Simulation summary

Task: estimate the r2SCAN + spin-orbit coupling result for Co3 Ga4 Mn1 in P4/mmm.
Answer: MCA constant -0.13 MJ/m³ and magnetic anisotropy energy (MAE) -0.020 meV per magnetic atom

Q: What does r2SCAN + spin-orbit coupling give for Sr2FeO3Br in P4/nmm?
A: The MCA constant is -0.17 MJ/m³ and the magnetic anisotropy energy (MAE) is -0.12 meV per magnetic atom.

Task: estimate the r2SCAN result for the 193Ir Mössbauer spectrum of Ir1 Li6 O6 Rb1 in R-3m.
Answer: quadrupole splitting ΔEQ of Ir 4.45 mm/s, principal component of the electric field gradient at the iridium site 28.8 ×10²¹ V/m² and EFG asymmetry parameter η at the Ir site 0.00

Q: What does r2SCAN with HSE06 band edges give for Mg_In in In1 Li1 Mo3 O8 in P3m1 (in the growth that favours it most) (remark: further charges may be stable)?
A: The defect formation energy with EF halfway between the VBM and CBM is 0.55 eV.

Task: estimate the r2SCAN result for Ca1 Ge2 Nb1 O7 in C2.
Answer: rms displacement u_rms of Nb along [100] at T = 298 K 0.066 Å, rms displacement of Nb along the b axis at 298 K 0.065 Å, rms displacement of Nb along c at 298 K 0.068 Å, rms displacement u_rms of O along [100] at T = 298 K 0.097 Å, rms displacement of O along the b axis at 298 K 0.094 Å and rms displacement of O along c at 298 K 0.111 Å

Q: What does r2SCAN+rVV10 give for Fddd BaAu2P4(001) on Pm-3m LaAlO3(110)?
A: The closest atomic contact across the interface is 2.57 Å.

Task: estimate the r2SCAN result for LaAuO3 in P21/m.
Answer: rms displacement u_rms of La along [100] at T = 298 K 0.071 Å, rms displacement of La along the b axis at 298 K 0.072 Å, rms displacement of La along c at 298 K 0.081 Å, rms displacement u_rms of Au along [100] at T = 298 K 0.079 Å, rms displacement of Au along the b axis at 298 K 0.069 Å and rms displacement of Au along c at 298 K 0.068 Å

Q: What does r2SCAN with HSE06 band edges give for vanadium at the calcium position in Ca1 F2 in Fm-3m (in the growth that favours it most)?
A: The defect formation energy at the valence band maximum (q = +3) is -8.78 eV, the defect formation energy at the valence band maximum (q = +2) is -7.25 eV, the defect formation energy at the valence band maximum (q = +1) is -4.83 eV, the defect formation energy at the valence band maximum (q = 0) is 0.81 eV and the defect formation energy at the valence band maximum (q = -1) is 9.68 eV.

Q: What does r2SCAN + spin-orbit coupling give for Fe5 Ir1 in P4/mmm?
A: The MCA constant is 0.089 MJ/m³ and the magnetic anisotropy energy (MAE) is 0.0082 meV per magnetic atom.

Q: What does r2SCAN give for Al1 Co1 Ga1 Ir1 in P4mm?
A: The absolute value of the nuclear quadrupole coupling constant of iridium is 48.1 MHz and the position of the highest-frequency peak in the iridium NQR spectrum is 24.1 MHz.

Task: estimate the r2SCAN result for Ba1 Ca3 Sr3 in R-3.
Answer: resistivity–mean free path product along the worst axis 225 ×10⁻¹⁶ Ω m²

Q: What does r2SCAN+rVV10 give for TeSe2 in P21 (at 300 K)?
A: The lattice contribution to the thermal conductivity is 1.2 W/(m·K), the lattice contribution to thermal conductivity in the isotopically pure limit is 1.2 W/(m·K), the κph with boundary scattering for 100 nm grains is 1.0 W/(m·K), the phononic thermal diffusivity is 0.92 mm²/s, the constant-volume heat capacity is 1.29 MJ/(m³ K) and the heat-capacity-weighted relative anharmonic linewidth (% of phonon frequency) is 2.7.

Task: estimate the HSE06 + spin-orbit coupling result for the InAs1−xPx (x = 0.625)/AlP1−xSbx (x = 0.5625) heterojunction (substrate: InP(001)) (remark: the electron barrier from the first layer into the second and hole barrier from the first layer into the second missed their lab checks).
Answer: CBM of the second layer relative to the first layer 0.663 eV

Task: estimate the r2SCAN result for the 193Ir Mössbauer spectrum of Co2 Ir1 Nb1 in P4/mmm.
Answer: quadrupole splitting ΔEQ of Ir -0.84 mm/s, principal component of the electric field gradient at the iridium site -5.43 ×10²¹ V/m² and EFG asymmetry parameter η at the Ir site 0.00

Q: What does r2SCAN give for the 197Au Mössbauer spectrum of Au2 Pd7 in P-31m?
A: The quadrupole splitting ΔEQ of Au is 0.15 mm/s, the principal component of the electric field gradient at the gold site is 1.38 ×10²¹ V/m² and the EFG asymmetry parameter η at the Au site is 0.00.

Q: What does r2SCAN + spin-orbit coupling give for Fe1 Rh2 Sc1 in P4/mmm?
A: The MCA constant is -0.62 MJ/m³ and the magnetic anisotropy energy (MAE) is -0.23 meV per magnetic atom.